Computed values

Ag1 Ir5 in P4/mmm, tetragonal, in the unit cell of Ir₅Cu
functional: r2SCAN
mean distance to the nearest neighbour: 2.648 Å
mean distance from the Ag site to its 12 nearest neighbours: 2.748 Å

antimony pentachloride (SbCl₅) in P2₁/c, monoclinic, under an applied pressure of 3 GPa
functional: r²SCAN+D4
hole mass (harmonic mean over directions): 2.030 m_e

Ag1 Mn1 Na1 Te2 in Cm, monoclinic
functional: PBEsol+DMFT
largest lasting moment of a d shell in the paramagnet: 4.812 μB
largest instantaneous moment of a d shell: 4.832 μB

zirconium diselenide (ZrSe₂) in R3̄m, rhombohedral
functional: HSE06+D3(BJ)
computed band gap: 0.9 eV
measured: ZrSe2 (P-3m1): optical gap = 1.2 eV (nominal composition, actually Se-deficient, optical measurements)